ordered Sr0.5Ca0.5Zr0.5Ti0.5O3 (space group P-42c, #112), -1% uniaxial strain along [001] | HSE06 hybrid DFT | calculated energy band gap: 4.5 eV
PtZrS4 (space group P2/m, #10), -3% biaxial strain in the (100) plane | RPBE | calculated energy band gap: 0.4 eV
HfZrN2 (space group P-6m2), +0.8% biaxial strain in the (0001) plane | DFT-LDA | volume: 11 Å^3/atom
S (space group P3_221, #154), -0.75% biaxial strain in the (0001) plane | PBEsol+D3 | CBM effective mass: 0.45 m_e